Calculated properties

When Cr_i in rhombohedral yttrium oxyfluoride is calculated with DFT-r2SCAN (remark: may be far off, from a poor partition), the Bader charge on Cr for defect charge state q = +5 is 2.06 e, the Bader charge on Cr for defect charge state q = +4 is 1.94 e, the Bader charge on Cr for defect charge state q = +3 is 1.69 e, the Bader charge on Cr for defect charge state q = +2 is 1.46 e, the Bader charge on Cr for defect charge state q = +1 is 0.99 e and the Bader charge on Cr for defect charge state q = 0 is 0.71 e.